DFT results

polar orthorhombic (Pca21) HfO2 with Lu on 12.5% of the cation sites and Ta on 12.5% of the cation sites, stress-free, one quasi-random Hf24Lu4Ta4O64 cell by DFT (r2SCAN) (remark: not checked against measurements) -> a-axis lattice parameter 5.254 Å, b-axis lattice parameter 5.037 Å, c lattice parameter 5.070 Å
the gas-phase dissociative ionization e⁻ + MnOCl2 → MnCl2⁺ + O + 2 e⁻ by r2SCAN-D4//ωB97X-D3(BJ) (remark: not checked against measurements) -> thermochemical reaction threshold ΔE(0 K) 13.53 eV
H adatom defect in free-standing monolayer MoS₂ (2H phase) by r2SCAN+rVV10 (remark: not checked against measurements) -> defect formation energy in the neutral charge state, with the chemical potential set by H₂ gas 1.57 eV
a Si dangling bond (backed by one Ge, one O and one Si) near the interface of HfO2/SiO2 on Si0.75Ge0.25(001) strained to Si, 0.6 Å into the Si0.75Ge0.25 from interface 1, the upper (001) face of Si0.75Ge0.25 against SiO2, total charge 0, reaction: Si-H + NH3 → Si-NH2 + H2 by hybrid DFT (HSE06) (remark: one path at one site in one model; an end point may not be fully relaxed; more than one step, with one saddle converged; the path dips below its end; the products have a lower arrangement; not checked against measurements) -> backward barrier 1.04 eV
B-ditantalum pentoxide, interstitial zinc atom (Znᵢ) by DD-RSH-CAM (remark: a lower state may be missing; this method missed its lab check on levels) -> luminescence band width at 300 K for capture of a hole by the defect with charge +1 0.61 eV
threefold-coordinated Si atom (C_3≡Si•) near the interface of SiO₂ on polar 4H-SiC faces, 0.8 Å into the 4H-SiC from interface 1, the Si face, (0001), of 4H-SiC against SiO2, total charge 0, reaction: Si• + H2O → Si-OH + H by r2SCAN+rVV10 + transition-state theory with a kT/h prefactor (remark: one path at one site in one model; the released atom ends up bonded, not free; not checked against measurements) -> log10(k_forward [s⁻¹]), ZPE included, at 125 °C -1.5, log10(k_forward [s⁻¹]), ZPE included, at 400 °C 4.6, log10 of the backward rate constant in s⁻¹, including ZPE correction, at 125 °C -20.6, log10 of the backward rate constant in s⁻¹, including ZPE correction, at 400 °C -6.7
Si₃₂P₄O₇₄ model of phosphosilicate glass with one phosphorus atom per eight silicon atoms, reaction Si-O + HF → Si-F + H-O of one molecule with one Si-O bond, lowest found in a search over such bonds by r2SCAN+rVV10 (remark: barely checked against measurements; the glass is a bond-switching model; probably about 0.2 eV too low, to judge by coupled cluster on molecules; the molecule may have easier ways to react) -> energy of the transition state with respect to the separated reactants (free molecule and glass) 0.42 eV
Tl at the Σ7 (321)[-111] symmetric tilt grain boundary in fcc Au, substituting on the most open Au site, one solute atom per 0.95 nm² by DFT (r2SCAN) (remark: this method missed its lab check) -> E_seg vs. substitutional solute in bulk Au (E_seg < 0: segregation favored) -0.49 eV
amorphous InGaZnO4 of low density (5.24 g/cm³), Ga atom (bonded to 4 O; 3.40 Å from the defect) at an O vacancy (charge 0; the missing O was bonded to 2 In and 2 Zn; nearest metals In at 1.5 Å, Zn at 2.3 Å, In at 2.3 Å, Zn at 3.3 Å and Ga at 3.4 Å) by DFT (r2SCAN) (remark: not checked against measurements; a learned potential made the glass; with the core hole its sign may differ) -> Ga 1s XPS binding energy shift (initial-state approximation) referenced to the mean of all Ga sites in the defect-free film 0.40 eV, initial-state gallium 1s core-electron binding energy minus that of the same atom without the defect 0.04 eV
Ga₂O₃ (amorphous), O atom (bonded to 3 Ga; 3.17 Å from the defect) at interstitial H (charge +1; as a hydroxyl; nearest metals Ga at 2.3 Å, Ga at 2.3 Å, Ga at 2.8 Å, Ga at 2.8 Å and Ga at 3.2 Å) by HSE06 on r2SCAN geometries (remark: such values missed their lab check; a learned potential made the glass) -> oxygen-17 quadrupolar coupling C_Q 5.87 MHz
amorphous Ga-Zn oxide (Ga:Zn = 1:2), O atom (bonded to 3 Ga; 2.50 Å from the defect) at interstitial H (charge -1; as a hydroxyl; nearest metals Ga at 2.3 Å, Ga at 2.5 Å, Ga at 2.6 Å, Zn at 3.1 Å and Zn at 3.1 Å) by HSE06 on r2SCAN geometries (remark: such values missed their lab check; a learned potential made the glass; metals trap two of the electrons, and in HSE06 such forms are almost never as stable as charge +1) -> oxygen-17 quadrupolar coupling C_Q 5.87 MHz
C (space group Fd-3m), interstitial Fe, charge +1, 1 unpaired electron by hybrid DFT (HSE06) (remark: from a small supercell, whose images affect the defect strongly) -> Fe self-force constant along the softest principal axis 45.3 eV/Å², on-site force constant of Fe along the intermediate principal axis 51.6 eV/Å², on-site force constant of Fe along the stiffest direction 73.3 eV/Å²
gaseous SiFBr2⁺, singlet, cation of: dibromofluorosilyl radical by ωB97X-D3(BJ) -> harmonic frequency 1 of 6 (lowest to highest) 130 cm⁻¹, harmonic frequency 2 of 6 (lowest to highest) 228 cm⁻¹, harmonic frequency 3 of 6 (lowest to highest) 250 cm⁻¹, harmonic frequency 4 of 6 (lowest to highest) 379 cm⁻¹, harmonic frequency 5 of 6 (lowest to highest) 667 cm⁻¹, harmonic frequency 6 of 6 (lowest to highest) 1045 cm⁻¹
(2×1)-reconstructed Si(100) surface with each dimer atom capped by one H, S atom (in F2S; bonded to 2 F, and to 2 Si of the surface) of reacted SF4 (split into F2S (on Si) and 2 × F (on Si)), coverage 0.85 per nm² by r2SCAN ΔSCF on r2SCAN+rVV10 geometries (remark: not checked against measurements; other products may be lower) -> initial-state part of BE(S 2p3/2) − BE(2p3/2 of S bonded to 4 F in SF₄ gas) -4.49 eV
hydroxylated m-HfO₂(1̄11) slab with 2.3 singly coordinated and 2.3 bridge-bonded OH groups per nm² of surface, surface O atom (bonded to H and Hf, and to Hf of the adsorbate; donating an H bond to Br; 0.1 Å above the adsorbate-free surface's top heavy atom) beside reacted HfBr4 (split into Br3Hf (on Hf and O) and Br (on Hf)), coverage 0.76 per nm² by PBEsol ΔSCF on r2SCAN+rVV10 geometries (remark: its lab check passed, but had no case like this; other products may be lower) -> O 1s core ionization energy (relative to the vacuum level of the surface with no adsorbate, calibrated using one experimental peak) 536.68 eV, O 1s CLS relative to the substrate component 1.33 eV
hydrogenated amorphous silicon carbonitride (a-SiCN:H, 21 at.% H, Si₄₆N₃₂C₂₆H₂₈ cell), reaction Si-C + HF → Si-F + H-C of one molecule with one Si-C bond, at one 1.91 Å bond picked as typical, with the attacked Si bonded to 2 N and 2 C, and the leaving C to 4 Si at angles of 98°, 118° and 137° to the bond by PBE0-D3(BJ) on r2SCAN+rVV10 geometries (remark: barely checked against measurements; the glass is a bond-switching model; this glass's gap and easiest reactions may be those of defects; probably about 0.2 eV too low, to judge by coupled cluster on molecules) -> energy of the transition state with respect to the separated reactants (free molecule and glass) 0.93 eV, activation energy relative to the molecule's lowest-energy state next to the bond 0.66 eV
free-standing (0001) film of 8 cation layers cut from layered hexagonal (P63/mmc) AlN, indexed on a 3.3 × 3.3 × 4.1 Å cell, bare by one-shot HSE06 on r2SCAN+rVV10 orbitals and geometries (remark: not checked against measurements) -> surface energy per unit area (mean of both faces) 0.89 J/m2, energy relative to bulk wurtzite (P63mc) 356.7 meV per cation, energy of the crystal that it was cut from relative to the bulk wurtzite (P63mc) phase 227.3 meV per cation
In+Nb co-substituted ZrO₂ with the tetragonal P42/nmc structure (cation-site fractions: 3.12% In, 3.12% Nb), stress-free, one quasi-random Zr30InNbO64 cell by HSE06 on r2SCAN+rVV10 geometries (remark: not checked against measurements) -> theoretical VBM–CBM gap (counting any defect levels) 4.95 eV
single H atom inserted into amorphous Ti₃₅Al₁₅N₅₀, in one cell, at the most stable site, with nearby atoms Al 1.72, Al 1.87, Ti 2.24 Å away, without zero-point energy by PBEsol on rescaled r2SCAN geometries (remark: not checked against measurements; a learned potential made the glass) -> absorption energy per atom at the most stable site relative to H₂ gas -0.70 eV
bare Ge(001)-2×1 surface, reaction Al (second layer) + Ge (top layer) → Al (top layer) + Ge (second layer) (direct exchange between the top two layers; the two bonded atoms swap places directly, with no adatom or vacancy to help), 2.56 nm² cell by HSE06-D3(BJ)//r2SCAN+rVV10 (remark: not checked against measurements) -> energy of the products relative to the reactants -0.37 eV
loss of one H atom from adsorbed CH₂CN to the surface, forming CHCN* and H*, on Si-terminated CoSi₂(111) by harmonic transition-state theory on rev-vdW-DF2 (remark: this method missed its lab check on barriers) -> log10 of the forward rate constant in s⁻¹ at 200 °C 4.5, log10 of the forward rate constant in s⁻¹ at 300 °C 6.2, log10 of the forward rate constant in s⁻¹ at 400 °C 7.4, log10 of the backward rate constant in site⁻¹ s⁻¹ at 300 °C and unit coverages 6.4
regular Si-Ge bond near the interface of SiO2 on Ge(001), 0.2 Å into the amorphous SiO2 from interface 2, total charge 0, reaction: Si-Ge + H2 → Si-H + H-Ge by hybrid DFT (HSE06) (remark: one path at one site in one model; the reactants have a lower arrangement; not checked against measurements) -> barrier for the forward reaction 2.14 eV, ΔE_rxn 0.83 eV
the reaction Sc(N(CH3)2)3* → Sc(CH3NCH2)(N(CH3)2)2* + H* on Al/Sc-terminated Al3Sc(111) by harmonic transition-state theory on optB88-vdW//rev-vdW-DF2 (remark: the same calculation in rev-vdW-DF2 missed its lab check on barriers) -> log10 of the forward rate constant in s⁻¹ at 200 °C 6.0, log10 of the forward rate constant in s⁻¹ at 300 °C 7.3, log10 of the forward rate constant in s⁻¹ at 400 °C 8.1, log10 of the backward rate constant in site⁻¹ s⁻¹ at 300 °C and unit coverages 6.0, reactive sticking coefficient at 300 °C (log10) 0.0
clean W(110), reaction MoOCl4 → MoOCl3* + Cl* at a full inhibitor layer of 3-hexyne (bound by hexyne → C6H9* + ½ H2; 3.4 per nm²), 1.48 nm² cell, gas at 10 Pa by transition-state theory on optB88-vdW//r2SCAN+rVV10 (remark: not checked against measurements; a product has no bond to the surface, and might desorb; each molecule is taken to wait as the bound ion; its electronic state is in doubt; with estimated vibrations) -> common logarithm of the rate coefficient for the reverse process (per second) at 400 °C 5.1